DFT results

Q: What does r²SCAN on HSE06 geometries give for interstitial N in wurtzite GaN in P63mc (charge +2, spin 1/2, about C1 symmetry, nucleus: Ga with 4 N at 1.87 to 2.12 Å, 2.12 Å from the atom with the most spin) (remark: the isotropic part lacks core polarization; in a test radical the isotropic part was over 25% off the all-electron value)?
A: The gallium-69 contact hyperfine constant is -2.28 MHz and the axial hyperfine coupling constant b of ⁶⁹Ga (with A∥ = a + 2b) is 2.00 MHz.

Task: estimate the DD-PBE0 on HSE06 geometries result for a tungsten atom occupying a gallium lattice site (W(Ga)) in beta-Ga2O3 (charge +2, spin 1/2, on the Ga site with 6 O at a mean 2.00 Å, about Cs symmetry, nucleus: Ga with 4 O at 1.82 to 1.89 Å, 3.38 Å from the atom with the most spin, mean of 2 alike) (remark: the isotropic part lacks core polarization).
Answer: gallium-69 contact hyperfine constant 75.8 MHz and axial hyperfine coupling constant b of ⁶⁹Ga (with A∥ = a + 2b) 3.51 MHz

Q: What does PBEsol on HSE06 geometries give for a selenium atom occupying an oxygen lattice site (Se(O)) in ZnGaInO4 in P2/m, No. 10 (Ga and Zn ordered in rows, charge +3, spin 1/2, on the O site with 1 Ga and 3 In at a mean 2.15 Å, about C1 symmetry, nucleus: Ga with 4 O at 1.81 to 1.93 Å and 1 Se at 2.63 Å, 2.63 Å from the atom with the most spin) (remark: this charge is never the stable one; the isotropic part lacks core polarization)?
A: The gallium-69 contact hyperfine constant is -11.9 MHz and the axial hyperfine coupling constant b of ⁶⁹Ga (with A∥ = a + 2b) is 2.72 MHz.

Q: What does PBEsol on HSE06 geometries give for a vacancy of Ga next to interstitial H in zinc-blende GaAs in F-43m (charge -1, spin 1/2, about Cs symmetry, nucleus: Ga with 4 As at 2.46 to 2.49 Å, 2.47 Å from the atom with the most spin, mean of 2 alike) (remark: probably depends on the cell's size; the isotropic part lacks core polarization)?
A: The gallium-69 contact hyperfine constant is 23.5 MHz and the axial hyperfine coupling constant b of ⁶⁹Ga (with A∥ = a + 2b) is 7.34 MHz.